At the G0W0 with the Bethe-Salpeter equation (from r2SCAN) level, Al7BN8 in Cm, No. 8 shows a theoretical optical band gap (G0W0-BSE) of 5.56 eV and a theoretical binding energy of the exciton associated with the optical gap of 0.27 eV.

At the G0W0 with the Bethe-Salpeter equation (from r2SCAN) level, C20H19O4NS in P1, No. 1 shows a theoretical optical band gap (G0W0-BSE) of 3.12 eV, a lowest direct excitonic transition energy from G₀W₀ and the Bethe–Salpeter equation of 3.13 eV, a theoretical binding energy of the exciton associated with the optical gap of 1.92 eV and a lowest singlet exciton binding energy based on G0W0 quasiparticle energies of 1.92 eV.

According to G0W0 with the Bethe-Salpeter equation (from r2SCAN), Al11O15N in P1, No. 1 has a theoretical optical band gap (G0W0-BSE) of 6.89 eV and a theoretical binding energy of the exciton associated with the optical gap of 0.54 eV.

According to G0W0 with the Wannier-Mott model (from r2SCAN), Zn3TeS2 in Cc, No. 9 (remark: with the binding by the Wannier-Mott model) has a theoretical optical band gap (G0W0-BSE) of 2.77 eV and a lowest direct excitonic transition energy from G₀W₀ and the Bethe–Salpeter equation of 2.77 eV.